Simulation summary

Calculations on Co3Cu2 in C2/m (-0.8% biaxial strain in the (100) plane) with DFT (PBEsol) yield a calculated E_gap of 0.00 eV. With HSE06@PBE, we obtain for ZnCl2 in I-42d a calculated E_gap of 5.57 eV. Calculations on Hf4S7Se in R3m with r2SCAN meta-GGA yield a calculated E_gap of 0.88 eV. Calculations on MgNaAs in P4/nmm, no. 129 ((001) biaxial strain, ε = -0.75%) with WC yield a calculated E_gap of 0.99 eV.